Task: estimate the PBEsol ΔSCF on r2SCAN+rVV10 geometries result for a surface Ir atom (bonded to 9 Ir, and to Cl of the adsorbate; 1.2 Å below the adsorbate-free surface's top heavy atom; one of 3 alike) beside reacted GeCl4 (split into ClGe (on Ir) and 3 × Cl (on Ir)) on p(2×2)-O/Ir(111) (0.25 ML, fcc hollow) (surface coverage 0.98 nm⁻²) (remark: its lab check passed, but had no case like this; other products may be lower).
Answer: E_B(Ir 4f7/2) (E_F = 0, calibrated to one experimental line) 60.58 eV and Ir 4f7/2 binding energy shift relative to the substrate peak -0.23 eV